| Formula | Space group | Theory | Lowest optical phonon at the zone centre (negative if imaginary) [cm⁻¹] |
|---|---|---|---|
| VWS2Te2 | P3m1 | r2SCAN+rVV10 | 22.81 |